{"compound": "Sc2YN3", "space_group": "No. 63", "system": "(100) facet, 17.1 Å thick film", "method": "DFT (r2SCAN)", "surface energy [J/m²]": 1.7}
{"compound": "Y5LaSb6", "space_group": "No. 12", "system": "(010) facet, 19.6 Å thick film", "method": "optPBE-vdW", "remark": "doubtful: it includes the strain energy of another functional's geometry", "surface energy [J/m²]": 1.2}
{"compound": "SnKH", "space_group": "No. 11", "system": "(010) facet, 13.7 Å thick film", "method": "DFT (r2SCAN)", "surface energy [J/m²]": 0.5}
{"compound": "ordered Cd0.25Hg0.5Zn0.25S", "space_group": "No. 156", "system": "(11-20) facet, 6.1 Å thick film", "method": "DFT (r2SCAN)", "surface energy [J/m²]": 0.3}
{"compound": "Ca3Sr4", "space_group": "No. 139", "system": "(101) facet, 9.1 Å thick film", "method": "PET-MAD-S 1.6 (machine-learned potential)", "surface energy [J/m²]": 0.5}
{"compound": "orthorhombic CrEuO3", "system": "(100) facet, 8.1 Å thick film", "method": "CHGNet 0.3.0 (machine-learned potential)", "remark": "not the ground state", "surface energy [J/m²]": 0.8}
{"compound": "NbTi", "space_group": "No. 139", "system": "(110) facet, 4.9 Å thick film", "method": "vdW-DF2", "remark": "doubtful: it includes the strain energy of another functional's geometry", "surface energy [J/m²]": 1.6}
{"compound": "MoW8", "space_group": "No. 139", "system": "(110) facet, 13.4 Å thick film", "method": "PET-OMat-S (machine-learned potential)", "surface energy [J/m²]": 3.2}
{"compound": "InZn2Sb2", "space_group": "No. 164", "system": "(11-20) facet, 8.6 Å thick film", "method": "DFT (PBEsol)", "surface energy [J/m²]": 0.5}
{"compound": "PdPtBa2", "space_group": "No. 11", "system": "(100) facet, 17.1 Å thick film", "method": "DFT (r2SCAN)", "surface energy [J/m²]": 0.7}
{"compound": "Ni8Ir2Fe", "space_group": "No. 12", "system": "(110) facet, 3.4 Å thick film", "method": "vdW-DF", "remark": "doubtful: it includes the strain energy of another functional's geometry", "surface energy [J/m²]": 2.4}
{"compound": "anticotunnite Li2S", "system": "(010) facet, 3.8 Å thick film", "method": "SevenNet-0+D3(BJ) (machine-learned potential)", "surface energy [J/m²]": 0.7}